Calculated properties

Zn₄PtPd₃ (Pmmm); r²SCAN; 4d-projected electron count per Pd site in the occupied bands 9.6; DOS-weighted average of E − EF over occupied Pd 4d states -3.34 eV; 5d-projected electron count per Pt site in the occupied bands 9.3; DOS-weighted average of E − EF over occupied Pt 5d states -3.62 eV; 3d-projected electron count per Zn site in the occupied bands 10; DOS-weighted average of E − EF over occupied Zn 3d states -7.54 eV
Sc2TiInN (P4/mmm); r²SCAN; 5p-projected electron count per In site in the occupied bands 2.8; DOS-weighted average of E − EF over occupied In 5p states -2.25 eV; 2p-projected electron count per N site in the occupied bands 4.2; DOS-weighted average of E − EF over occupied N 2p states -4.76 eV
BiSnIn₄ (Pmma); r²SCAN; 5s-projected electron count per In site in the occupied bands 1.3; DOS-weighted average of E − EF over occupied In 5s states -4.84 eV; 5p-projected electron count per In site in the occupied bands 1.7; DOS-weighted average of E − EF over occupied In 5p states -3.39 eV; 5s-projected electron count per Sn site in the occupied bands 1.5; DOS-weighted average of E − EF over occupied Sn 5s states -6.79 eV
V₄Si₂CN (P-3m1); r²SCAN; 2p-projected electron count per N site in the occupied bands 4.1; DOS-weighted average of E − EF over occupied N 2p states -6.60 eV
TiMnRbCl₆ (C2/c); r²SCAN+U+rVV10; 3p-projected electron count per Cl site in the occupied bands 5.6; occupied Cl 3p band centre relative to the VBM -3.12 eV
ZnNi₃Ca₃ (Cmcm); r²SCAN; 3d-projected electron count per Ni site in the occupied bands 9.1; DOS-weighted average of E − EF over occupied Ni 3d states -1.55 eV; 3d-projected electron count per Zn site in the occupied bands 10; DOS-weighted average of E − EF over occupied Zn 3d states -7.23 eV
Ag3Mn(PO4)2 (P-1); r²SCAN+U; 2p-projected electron count per O site in the occupied bands 5.1; occupied O 2p band centre relative to the VBM -3.99 eV
PuRhMgO₆ (P-31c); r²SCAN+U; 4d-projected electron count per Rh site in the occupied bands 7.1; occupied Rh 4d band centre relative to the VBM -2.88 eV; 6d-projected electron count per Pu site in the occupied bands 1.6; occupied Pu 6d band centre relative to the VBM -4.72 eV; 5f-projected electron count per Pu site in the occupied bands 4.7; occupied Pu 5f band centre relative to the VBM -2.56 eV